ZrAlB4 (space group No. 47), hafnium dopant on a zirconium site (HfZr), 1-in-4 substitution, +1% biaxial epitaxial strain on (001), i.e. {10-10} referred to the hexagonal parent cell / DFT (PBE) / electronic density of states near the Fermi level (within about 0.4 eV): 0.178 states/eV per atom
ordered Ta0.5Nb0.5 (space group No. 221) / r2SCAN meta-GGA / electronic density of states near the Fermi level (within about 0.4 eV): 1.319 states/eV per atom / Hill-averaged shear modulus GH: 51.66 GPa / Young's modulus (Voigt–Reuss–Hill average): 142.2 GPa / mixing energy relative to Nb and Ta in the Im-3m structure: 5.883 meV per atom / Poisson's ratio (Voigt–Reuss–Hill average): 0.377 / polycrystalline longitudinal elastic wave velocity vl: 4.572 km/s